Calculated properties

r2SCAN+rVV10//rev-vdW-DF2 run on N2H4* → NH2NH* + H* on EtCp-precovered Ir(211) (1.6 EtCp/nm²), A = 1.82 nm² (remark: the same calculation in rev-vdW-DF2 missed its lab check on clean surfaces' barriers; any barrier to entering the layer is left out) finished: transition-state energy referenced to the vapor-phase reactant = -1.28 eV
r2SCAN+rVV10 run on Si/Ti co-substituted Pca2₁ HfO2 (Si on 3.12% of cation sites, Ti on 3.12% of cation sites), zero stress, single Hf30SiTiO64 SQS cell, homogeneous polarization switching with polar and spacer layers interchanged finished: volume per cation site (TS) = 34.63 Å³, theoretical band gap (at the transition state) = 3.8 eV
PBEsol on HSE06 geometries run on monoclinic HfO2(001) film on an amorphous SiO2 substrate, interstitial H (charge -1; 1.5 Å into the amorphous SiO2 from the interface; nearest its centre are H at 0.0 Å, Si at 1.5 Å and O at 2.3 Å) in a stack (remark: atoms' shifts narrowly missed their lab check; one small model of the interface; atoms move off their sites) finished: defect-induced Si 2p core-level binding-energy shift without final-state effects, for an individual atom 1.5 Å from the defect centre = -0.95 eV, defect-induced O 1s core-level binding-energy shift without final-state effects, for an individual atom 2.3 Å from the defect centre = -0.23 eV, defect-induced O 1s core-level binding-energy shift without final-state effects, for an individual atom 2.4 Å from the defect centre = -0.41 eV, defect-induced O 1s core-level binding energy shift (initial-state approximation, single atom at 2.5 Å from the defect centre, lower-valued of 2 groups there) = -0.38 eV, initial-state contribution to the defect-induced O 1s binding-energy shift ΔE_B of an individual atom 2.5 Å from the defect center (algebraically higher of 2 distinct shifts at that distance) = -0.26 eV, defect-induced O 1s core-level binding-energy shift without final-state effects, for an individual atom 2.6 Å from the defect centre = -0.24 eV
HSE06 hybrid DFT run on H_i near the SiO2/4H-SiC(0001) and (000-1) interfaces (structure model 3), C-face (000-1) 4H-SiC/a-SiO2 interface 2, 2.0 Å on the SiO2 side, bonded to 1 C in the +1 state and to 1 C in the -1 state (remark: one site in one model; a metastable level; includes a wider rearrangement of the stack; its rebonding leaves an atom further out short of a bond; the H stays a proton, with its electrons on the stack's own atoms; its depth differs with its charge; this method missed its lab check; includes rebonding) finished: configuration-coordinate difference ΔQ between the +1 and 0 charge states = 14.0 amu^½ Å
r2SCAN+rVV10 run on Mg1 Se2 Zn1 (P-4m2), chromium on the magnesium site, alloy with an ordered atomic arrangement finished: N_unpaired (q = +2) = 2, N_unpaired (q = +1) = 3, N_unpaired (q = 0) = 4, N_unpaired (q = -1) = 5, local magnetic moment on the Cr atom in charge state +2, within its PAW sphere = 2.33 μB, local magnetic moment on the Cr atom in charge state +1, within its PAW sphere = 2.91 μB
LDA on rescaled PBEsol geometries run on nickel disilicide, open step edge parallel to [11-2] between (111) terraces, C1 (fluorite) structure, non-reconstructed stepped (375) surface, whole Si-Ni-Si sandwich outermost, one-layer steps between 9.5 Å terraces, energetically most favourable edge in PBEsol halfway between the chemical potential limits, edge coordination down to 5 at Si, surplus of 1 Si per step period over crystal and terraces (remark: the same calculation in r2SCAN+rVV10 missed its lab check) finished: step energy per repeat unit at the midpoint of the pure-element chemical potential limits = 1226 meV, E_step per unit length (μ midway between the pure-element limits) = 186.6 meV/Å, ledge energy per edge period in equilibrium with a pure nickel reservoir = 1571 meV, ledge energy per edge period in equilibrium with a pure silicon reservoir = 880 meV
DFT (PBEsol) run on zirconium mononitride (Fm-3m), tensile axis ∥ [210], all other σ_ij = 0 (remark: not checked against measurements) finished: engineering strain at the peak of the tensile stress–strain curve = 16.2 %
r2SCAN+rVV10 run on bare copper (110) substrate, gain peak (mostly the antisymmetric C-H stretch of CH3 bonded to N) in the infrared difference spectrum (after less before, reacting groups only, field normal to the surface, 20 cm-1 line width) of the step SiMe3(NMe2) → SiMe3* + NMe2*, simulation cell of 1.1 nm² (remark: not checked against measurements; the product may have lower forms) finished: ΔI_IR gained per cell (equal-height single line) = 35 km/mol
RPBE//r2SCAN+rVV10 run on hydrogen-terminated Ge(001)-2×1 surface, reaction GaCl3(g) + H* → GaCl2* + HCl(g) (exchange with a surface group; the two bonds swap partners) at a surface Sn atom next to Ge, surface supercell of 2.56 nm² (remark: not checked against measurements) finished: barrier height referenced to the adsorbed state = 0.76 eV, TS energy vs. separated reactants = 0.76 eV, reverse activation barrier measured from the adsorbed final state = 0.65 eV
optB88-vdW//rev-vdW-DF2 run on the reaction SiH3Cl* → SiH3* + Cl* on Si-terminated NbSi2(10-12) precovered with 7.8 CH3O per nm², 1.53 nm² cell (remark: not checked against measurements; the surface itself rearranges; an adsorbed state may be short-lived; it may split as it lands; the layer rearranges into a higher form than its reference, and a lower one may exist) finished: Δ_rE for separately adsorbed species = 0.55 eV
r2SCAN meta-GGA run on amorphous indium gallium zinc oxide with an atomic ratio of In:Ga:Zn = 3:1:1, O atom (bonded to 2 In, 1 Ga and 1 Zn; 2.94 Å from the defect) at an O vacancy holding one H (charge -1; as H on metal; the missing O was bonded to 2 In and 2 Zn; nearest metals Zn at 1.7 Å, Zn at 1.9 Å, In at 2.4 Å, Zn at 2.5 Å and Ga at 3.2 Å) (remark: such values missed their lab check; a learned potential made the glass; it may ionize in a larger cell; metals trap two of the electrons, and in HSE06 such forms are almost never as stable as charge +1; includes a lasting rearrangement of the glass) finished: C_Q(¹⁷O) = 1.55 MHz, quadrupole asymmetry parameter η = 0.66
r2SCAN meta-GGA run on tungsten carbide (P-6m2), WC-type phase, hydrostatically compressed to 4 GPa, then stretched along [2-1-10], other stresses kept at their preload values, stress and strain measured from the preloaded state finished: true tensile stress at 15% strain = 61.1 GPa, true tensile stress at 17.5% strain = 65.6 GPa, true tensile stress at 20% strain = 68.9 GPa, true tensile stress at 22.5% strain = 70.3 GPa, true tensile stress at 25% strain = 70.3 GPa, true tensile stress at 27.5% strain = 69.7 GPa
RPBE//rev-vdW-DF2 run on elementary step SiH4* → SiH3* + H* on CoSi(100) (Co/Si termination) precovered with 1.9 cyclopentadienyl (Cp) per nm², A = 1.56 nm² (remark: not checked against measurements) finished: Δ_rE for separately adsorbed species = -0.19 eV
rev-vdW-DF2 run on cyclo[C(CC)CHCHCHCH] adsorbed on Mo(110) precovered with 10.7 O per nm², A = 1.12 nm² (remark: the layer rearranges into a higher form than its reference, and a lower one may exist; the layer has a lower arrangement that the search missed) finished: net adsorbate charge (Bader partitioning of the electron density) = -1.36 e, adsorption-induced work function change = -0.54 eV, highest-frequency harmonic mode of the adsorbate = 3153 1/cm
RPBE//r2SCAN+rVV10 run on clean aluminum (111) surface, reaction SiCl4 → SiCl3* + Cl* (dissociative adsorption), surface supercell of 1.10 nm² (remark: r2SCAN+rVV10 missed its lab check on barriers) finished: barrier height referenced to the adsorbed state = 1.06 eV, TS energy vs. separated reactants = 1.23 eV, barrier for the reverse reaction = 1.41 eV, E_a,overall (largest energy increase from any state to a later one) = 1.23 eV
DD-r2SCAN run on indium(III) phosphide, bismuth on the indium site, overall spin moment 0 μB when the defect charge is +2, 1 μB when it is +1 (remark: such values missed their lab check) finished: Franck–Condon shift d_FC in charge state +2, from the geometry of charge state +1 = 0.19 eV, Huang–Rhys factor in charge state +2, starting from the geometry of charge state +1 = 7.4, effective vibrational quantum ħΩ at charge +2 along the generalized coordinate Q between charge states +2 and +1 = 23 meV, Franck–Condon shift d_FC in charge state +1, from the geometry of charge state +2 = 0.21 eV, Huang–Rhys factor in charge state +1, starting from the geometry of charge state +2 = 8.1, effective vibrational quantum ħΩ at charge +1 along the generalized coordinate Q between charge states +2 and +1 = 24 meV
PBE0-D3(BJ) on r2SCAN+rVV10 geometries run on hydrogen-free a-SiOC containing 9 at.% carbon (Si42C10O64 cell), reaction Si-C + CH3OH → Si-OCH3 + H-C of one molecule with one Si-C bond, one site selected for low TS energy, d(Si–C) = 2.05 Å, attacked Si with 2 O and 2 C neighbors, leaving C with 4 Si, ∠Si–C–Si = 100°, 101°, 113° from the attacked bond (remark: the glass is a bond-switching model) finished: theoretical Γ-point band gap of the cell before the molecule is introduced = 6.71 eV, theoretical zone-center band gap of the supercell with the intact molecule next to the reaction site = 6.19 eV, theoretical zone-centre energy gap of the cell at the reaction's saddle point = 5.61 eV, theoretical band gap E_g of the simulation cell (Γ point, product) = 6.63 eV
PBEsol on r2SCAN geometries run on rhenium (P63/mmc), palladium impurity atoms dissolved (remark: the same calculation in r2SCAN missed its lab check on differences between solutes) finished: equilibrium E_a for diffusion via vacancies, from the ground-state site = 5.35 eV
r2SCAN meta-GGA run on rutile titania, rhenium on the titanium site, μ_tot(q = +1) = 2 μB, μ_tot(q = 0) = 3 μB, q = +1 in a metastable atomic configuration (remark: depends on the cell's size; such energies were too low in their lab check) finished: vertical defect-to-conduction-band transition energy, initial charge 0 = 1.14 eV
LAK on r2SCAN geometries run on a-InGaO (In:Ga = 1:1), Ga atom (bonded to 4 O; to 5 O without the defect; 2.53 Å from the defect) at an O vacancy with one H 4.3 Å away (charge -1; as H on metal; the missing O was bonded to 1 In and 2 Ga; the metals nearest to the vacant site are Ga at 1.6 Å, Ga at 1.7 Å, In at 1.8 Å, Ga at 2.7 Å and Ga at 4.2 Å) (remark: such values missed their lab check; a learned potential made the glass; metals trap two of the electrons, and in HSE06 such forms are almost never as stable as charge +1) finished: ⁷¹Ga NMR quadrupolar coupling parameter C_Q = -19.6 MHz
HSE06 hybrid DFT run on gallium(III) nitride, boron–phosphorus complex (B_Ga–P_N), charge +1, spin 1/2, about Cs symmetry, nucleus: N with 1 B at 1.57 Å and 3 Ga at 2.02 to 2.05 Å, 2.83 Å from the atom with the most spin, mean of 2 alike (remark: this charge is never the stable one) finished: smallest-magnitude principal value of the ¹⁴N hyperfine tensor = 5.61 MHz, nitrogen-14 hyperfine interaction tensor eigenvalue with the middle absolute value = 5.69 MHz, largest-magnitude principal component of the nitrogen-14 hyperfine interaction = 20.8 MHz, core polarisation term of the ¹⁴N isotropic HFCC = -5.10 MHz
HSE06 ΔSCF on r2SCAN geometries run on monoclinic zirconium oxide, carbon–lanthanum complex (C_O–La_Zr), charge -1, on the O site with 4 Zr at 2.15 to 2.27 Å, atom: C with 1 O at 1.54 Å, 3 Zr at 2.10 to 2.37 Å and 1 La at 2.48 Å, part of the defect (remark: such values missed their lab check) finished: C 1s BE shift referenced to the C_i defect with charge +4 = -10.00 eV
r2SCAN molecular dynamics run on hafnium dioxide, oxygen recoil atom, baddeleyite-type P2_1/c (a < b < c, β = 99°), 4-fold coordinated by Hf, 192 atoms, T = 0 K, PKA direction [-0.2 -0.29 -1], 33° from the direction toward a bonded neighbour, passing 0.9 Å from the O atom 2.5 Å ahead (remark: not checked against measurements) finished: total formation energy of the relaxed defects left by a recoil of 42.8 eV = 5.73 eV
PBEsol (partly with r2SCAN force constants) + T-matrix run on zinc(II) oxide, carbon on the zinc site, q = +2, with off-site relaxation of the carbon atom (remark: not checked against measurements; the defect's scattering is probably a little low; a charged defect's resonance can depend on the cell's size; rough, as an atom is too loosely held to be harmonic) finished: minimum resonant phonon-scattering frequency, sharp or broad, from the phase shifts δ(ω) = 1.3 THz
r2SCAN meta-GGA run on amorphous indium gallium zinc oxide with an atomic ratio of In:Ga:Zn = 1:3:6, Zn atom (with a share of the trapped electrons; neighbours O at 1.96, 2.07 and 2.26 Å; nearest metal Zn at 2.45 Å; 1.64 Å from the defect) at an O vacancy (charge 0; the missing O was bonded to 4 Zn; nearest metals Zn at 1.6 Å, Zn at 1.8 Å, Zn at 1.8 Å, Zn at 2.9 Å and Zn at 3.1 Å) (remark: a learned potential made the glass) finished: sphere-projected s population difference for the same atom (defective minus defect-free) = 0.06
HSE06-D3(BJ)//r2SCAN+rVV10 with a ωB97M-V cluster correction run on α-cristobalite SiO2(101) with a single-silanol surface concentration of 4.9 × 10¹⁴ cm⁻², reaction O-H* + GeCl4 + MeNH2 → O-GeCl3* + MeNH2·HCl (first ligand exchange), simulation cell of area 1.63 nm² (remark: not checked against measurements) finished: coadsorption energy of the two molecules before reaction (negative when bound) = -1.41 eV, reaction energy from separated reactants to separated products = -0.46 eV, energy change on going from infinitely separated reactants to surface-bound products, before any desorb = -1.94 eV, E_des of the gas-phase product = 1.48 eV
r2SCAN+rVV10 run on clean germanium (111) surface with a 2×2 array of adatoms, neutral Se atom on Ge's site, surface supercell of 1.66 nm² finished: average Se–host bond length at a threefold site of the top atomic layer = 2.51 Å, bond length averaged over all bonds from a third-atomic-layer Se atom to the host lattice = 2.56 Å, d_avg of the Se–host bonds with Se in atomic layer 6 = 2.59 Å
r2SCAN meta-GGA run on molybdenum mononitride (Pnma), tin diffusion by exchange with a vacancy, on the Mo site, paired with a V_Mo, axes b < c < a (remark: a structure wasn't relaxed in its final electronic state) finished: QTAIM charge of Sn in the ground-state configuration = 1.97 e, Sn magnetic moment in the lowest-energy configuration = 0 μB, ground-state relaxation volume = 0.1 Å³, shortest Sn-N distance in the lowest-energy state = 2.13 Å
PBE0-D3(BJ) on r2SCAN+rVV10 geometries run on InGaZnO4 in non-crystalline form, reaction Ga-O + NH3 → Ga-NH2 + H-O of one molecule with one Ga-O bond, typical-bond average, N = 3 (remark: the same calculation in r2SCAN+rVV10 missed its lab check on reaction energies; a learned potential made the glass; the search is unsure in glasses with a metal; at some sites the attacked bond doesn't fully break; at some sites it includes a lasting rearrangement of the glass) finished: energy change on reaction, starting from the free gas and the gas-free glass (negative when favoured) = 1.81 eV
harmonic transition-state theory on optB88-vdW//rev-vdW-DF2 run on the reaction SiH3Cl* → SiH2Cl* + H* on Ru/Si-terminated CsCl-type RuSi(110) precovered with 14.4 Si per nm², 0.97 nm² cell (remark: the same calculation in rev-vdW-DF2 missed its lab check on clean surfaces' barriers; the surface itself rearranges) finished: 300 °C reverse rate constant per site at unit coverages, log10(k/s⁻¹) = 1.0
DFT (PBEsol) run on polar orthorhombic (Pca21) ZrO2 with Lu on 6.25% of the cation sites and compensating vacancies on 1.56% of the O sites, clamped to the polar phase's (111) plane at 0% biaxial strain, in its own lowest orientation, one quasi-random Zr30Lu2O63 cell (remark: not checked against measurements) finished: ΔE relative to the polar Pca2_1 film = 0.0 meV per formula unit
r2SCAN meta-GGA run on CoSi2 (Fm-3m), fluorite-type structure, in shear on (110) along [1-10], other stresses relaxed (remark: past the first instability in r2SCAN) finished: minimum eigenvalue of the acoustic tensor at 21% shear strain = -2.0 GPa, minimum eigenvalue of the acoustic tensor at 31.5% shear strain = -40.3 GPa, minimum eigenvalue of the acoustic tensor at 49% shear strain = -8.6 GPa